Computed values

strained cells' levels (r²SCAN, without spin-orbit coupling) run on SnSi₂Te₆ [C2/c] finished: holes' deformation potential = 2.0 eV